Simulation summary

| Compound | Symmetry | Functional | Enthalpy of formation [eV per atom] |
|---|---|---|---|
| LaScOTe2 | P4/nmm | HSE06 | -2.25 |